First-principles data

gaseous Ru(allyl)Br(CO), name: (allyl)bromo(carbonyl)ruthenium
functional: ωB97M-V//ωB97X-D3(BJ)
change in the cation's energy on relaxing from the neutral's geometry: -0.34 eV
change in the anion's energy on relaxing from the neutral's geometry: -0.98 eV